Compound, Symmetry, Functional, Ag–neighbour distance averaged over the 8 closest atoms [Å]
Ca6Mg3Ag2Au, Cmmm, PBEsol, 3.136
Ca6Mg3AgAu2, Cmmm, PBEsol, 3.119